Computed values

With DFT-PBEsol, we obtain for the calcium telluride CaTe (space group F-43m, no. 216) (at 1.5 GPa) a relative enthalpy ΔH (vs. NiAs-type) of 380.7 meV per atom.